Computed values

Ga4AlP2BiSb2 (Cm) / DFT (LDA) (remark: doubtful: it includes the strain energy of another functional's geometry) / energy of mixing from Ga4AlP2Sb3 and Ga4AlP2Bi3 in the Cm structure: 3.297 meV/atom
InB3SbAs3 (Pm) / DFT-r2SCAN / calculated band gap: 0.0 eV